First-principles data

Ga7AlS8 (P3m1, #156)
functional: PET-MAD-S 1.6+D3(BJ) (machine-learned potential)
V/N: 21 A^3/atom